First-principles data

We ran PBEsol on random substitution of aluminum by magnesium in RhAl (space group Pm-3m) (concentration 24% on the aluminum sublattice, 11.8 per 100 sites overall) and found that its typical nearest-neighbor distance d(Mg–Mg) is 2.96 Å, its typical separation of Mg from its nearest Al neighbour is 2.97 Å, its typical separation of Mg from its nearest Rh neighbour is 2.60 Å, its typical nearest-neighbor distance d(Al–Al) is 2.99 Å, its typical separation of Al from its nearest Rh neighbour is 2.54 Å and its typical nearest-neighbor distance d(Rh–Rh) is 2.93 Å.